First-principles data

## SiTe (Cmc2_1, #36), uniaxial [001] strain of +1.5%
rev-vdW-DF2 results
electron effective mass: 0.21 m_e

## RuCuAl (Imma)
DFT (PBEsol) results
atomic volume: 12.8 Å³ per atom